DFT results

crystal	space group	case	theory	remark	result
tetragonal RbAgC2	P42/mmc, No. 131	-	DD-RSH-CAM	-	calculated minimum direct band gap 5.226 eV
monoclinic K2ZrTiO6	Cm, No. 8	+1.6% strain applied along the [100] axis	DD-r2SCANH	-	calculated minimum direct band gap 5.097 eV
ZrV2O6	Cm	spins parallel	r2SCAN	doubtful: so small a gap may close between the k-points	calculated band gap 0.07 eV
triclinic MnC18N5H16O4	P-1, No. 2	+3% strain applied along the [001] axis	HSE06	-	net magnetic moment μ 0.09 μ_B/atom
TiMoCr2N4	Pmm2	at 4.5 GPa	HSE06	-	net magnetic moment μ 0.71 μ_B/atom
CuAgAl2S3Te	P1	P1 order with 50% unlike pairs	PBEsol	-	total energy with respect to the P1 configuration with 67% unlike-atom pairs 50.02 meV per atom
ScAgSe2	P3m1	-	evGW@r2SCAN	-	calculated band gap 2.91 eV
1T-palladium diselenide	-	-2.4% strain applied along the [0001] axis	revTPSS	-	electronic density of states near the Fermi level (within about 0.2 eV) 0.392 states/eV per atom; average vF 5.603 10⁵ m/s; total energy per atom referenced to zero strain 1.595 meV per atom; uniaxial stress (tension positive) -1.037 GPa